A Hf atom (bonded to 4 Cl, and to 2 N of the surface) of intact adsorbed HfCl4 on GaN(10-10) with one NH2 on each surface Ga atom and one H on each surface N atom (coverage 1.01 per nm²) was studied in r2SCAN+rVV10, where its shortest Hf–Cl bond length equals 2.36 Å, its longest Hf–Cl bond length equals 2.45 Å, its distance from Hf to the nearest surface N atom equals 2.31 Å, its max. Hf-N bond length (adsorbate-substrate) equals 2.33 Å and its vertical offset Δz from the highest non-H atom of the pre-adsorption surface equals 1.7 Å.